Computed values

Formula; Functional; Remark; Height of the Pt atom above the sheet's outer atomic plane (charge +1) [Å]; Bader charge of the Pt atom (charge +1) [e]; Net spin moment (charge 0) [μB]; Distance from the Pt atom to its nearest neighbour, Se (charge 0) [Å]; Height of the Pt atom above the sheet's outer atomic plane (charge 0) [Å]; Bader charge of the Pt atom (charge 0) [e]
adsorbed Pt atom (Pt_ad) on free-standing monolayer 1T-HfSe2; HSE06; such sites, shapes and spins missed their lab check; 0.36; -0.45; 0.0; 2.44; 0.37; -0.49